We ran rVV10 on Ge2TeSe3 (P-3m1, #164) and found that its density of states within about 0.4 eV of the Fermi energy is 0.592 states/eV per atom and its ω_max(Γ) of the simulation cell is 176.6 1/cm.
When Cu3AlS4 (I-42m, #121) is calculated with HSE06 hybrid DFT, the volume per atom is 18.1 Å³/atom.